Calculated properties

Formula & Symmetry & System & Functional & Remark & Result \\
\hline
Ni3Ti3GeSi2 & P-62m & - & DFT-r2SCAN & - & formation energy -0.8 eV/atom \\
ordered Mg0.5Cd0.5Te & C2/m & neutral Mg_Cd center, 48-atom simulation cell & DFT (LDA) & doubtful: the average over energy may be far from the value at the Fermi level itself, and can even change the other way & density of states within about 0.4 eV of the Fermi level 0.338 states/eV per atom \\
InGa4P4As & Cm & (010) surface, 3.9 Å film & DFT-HSE06 & - & computed band gap 2.5 eV \\
Zn8RuMg3 & P3m1 & Sn_Mg center (next to 1 Mg, 3 Ru and 12 Zn), sublattice concentration 1/9 & DFT-HSE06 & - & density of states within about 0.4 eV of the Fermi level 0.214 states/eV per atom \\
Pt3VS4Se4 & Pm & atomically thin sheet, layer count 2 & vdW-DF & doubtful & electron affinity 5.2 eV \\
ZnAlSbTe & R3m & (11-20) surface, 4.3 Å film & DFT-r2SCAN & - & ionization potential 5.5 eV \\
Rh3Cu & R-3m & (11-20) surface, 5.3 Å film & DFT-r2SCAN & - & surface energy 2.6 J/m2 \\
Mg2PbBa3F12 & Amm2 & - & DFT-HSE06 & - & mean distance from Pb to its 12 nearest neighbours 2.978 Å \\